Simulation summary

compound  symmetry  method  calculated offset of the lowest direct gap above the band gap from the TASK meta-GGA [eV]
rhombohedral InScTe3  R3m, rhombohedral  TASK  0.20
tetragonal BeMgP4Si2  I-4, tetragonal  TASK  0.00